Simulation summary

When a Pca2_1 HfO2 (100) slab in vacuum (6 cation layers) (c-axis polarization, 1 H2O added to each side of the slab, in-plane cell area 25 Å²) is calculated with one-shot HSE06 on r²SCAN+rVV10 orbitals and geometries (remark: not checked against measurements; sensitive to the arrangement of H; the k-mesh can miss a band edge), the ionisation energy (mean of both faces) is 7.88 eV, the electron affinity (mean of both faces) is 1.71 eV and the calculated band gap (counting any surface states) is 6.17 eV. We ran one-shot HSE06 on r²SCAN+rVV10 orbitals and geometries on a freestanding (-101)-oriented monoclinic ZrO2 (P21/c) thin film with a thickness of 8 cation layers (both in-plane lattice parameters strained by -3%, bare faces) (remark: this method missed its lab check; the k-mesh can miss a band edge) and found that its ionisation energy (from the bulk band edge, mean of both faces) is 7.55 eV. When a Pca2_1 Hf0.5Zr0.5O2 (111) slab in vacuum (3 cation layers) (P ∥ c, alternating Hf/Zr planes, unpassivated) is calculated with HSE06 on r²SCAN+rVV10 geometries (remark: this method missed its lab check; the k-mesh can miss a band edge), the ionisation energy (from the bulk band edge, polarization's positive face) is 7.62 eV and the ionisation energy (from the bulk band edge, polarization's negative face) is 8.56 eV.